Task: estimate the harmonic transition-state theory on rev-vdW-DF2 result for the reaction Co(cyclo[CCHCHCHCH])* → Co* + cyclo[CCHCHCHCH]* on Co/Si-terminated CoSi2(110) (remark: this method missed its lab check on barriers; the saddle has no imaginary mode on a rigid slab).
Answer: log10 of the forward rate constant in s⁻¹ (200 °C) 6.7, log10 of the forward rate constant in s⁻¹ (300 °C) 7.8, log10 of the forward rate constant in s⁻¹ (400 °C) 8.5 and log10 of the backward rate constant in s⁻¹ (300 °C, per site at unit coverages) 5.4

Q: What does harmonic transition-state theory on optB88-vdW//rev-vdW-DF2 give for F ligand detachment on Al-terminated Ni₂Al₃(101̄1) (Al(N(CH₃)₂)F → Al(N(CH₃)₂) + F, all species adsorbed) (remark: the same calculation in rev-vdW-DF2 missed its lab check on barriers)?
A: The log10 of the forward rate constant in s⁻¹ (200 °C) is 5.4, the log10 of the forward rate constant in s⁻¹ (300 °C) is 6.6, the log10 of the forward rate constant in s⁻¹ (400 °C) is 7.4 and the log10 of the backward rate constant in s⁻¹ (300 °C, per site at unit coverages) is 7.6.